MACE-MPA-0 (machine-learned potential) run on calcium magnesium boride (Ca₃MgB₁₆) [Pm] finished: Hill shear modulus = 99.66 GPa, E_VRH = 246.8 GPa, maximum zone-centre vibrational frequency of the computational cell = 1010 cm^-1, excess enthalpy over a mechanical mixture of Pnma MgB₄ and Pnma CaB₄ = 5.031 meV atom⁻¹, Poisson's ratio from the Hill-averaged bulk and shear moduli = 0.238, longitudinal acoustic velocity (polycrystalline average) = 10.25 km/s
HSE run on Cs2Ca2H2ClF3 [Fmmm] finished: Hill shear modulus = 21.99 GPa, E_VRH = 54.37 GPa, Poisson's ratio from the Hill-averaged bulk and shear moduli = 0.236, longitudinal acoustic velocity (polycrystalline average) = 4.322 km/s, shear sound speed (polycrystalline) = 2.540 km/s, Debye temperature from elastic wave velocities = 301.7 K
r²SCAN run on RbCdInIBr₅ [P1] finished: Hill shear modulus = 4.23 GPa, E_VRH = 11.45 GPa, Poisson's ratio from the Hill-averaged bulk and shear moduli = 0.352, longitudinal acoustic velocity (polycrystalline average) = 2.142 km/s, shear sound speed (polycrystalline) = 1.022 km/s, Debye temperature from elastic wave velocities = 101.6 K
PET-MAD-S 1.6 (machine-learned potential) run on TiGeSe4 [I41/a] finished: Hill shear modulus = 25.75 GPa, E_VRH = 70.16 GPa, elastic constant C11 = 142.6 GPa, elastic constant C12 = 55.76 GPa, elastic constant C13 = 60.58 GPa, elastic constant C33 = 126.0 GPa